DFT results

Formula & Space group & Functional & net magnetization [μB/atom] & experimental value \\
\hline
Ni2Np & Fd-3m & r²SCAN & 0.00 & saturation moment per atom = 0.333 μB (cubic Laves phase (MgCu2 type), magnetization) \\
Sn3InY2 & Amm2 & r²SCAN & 0.00 & - \\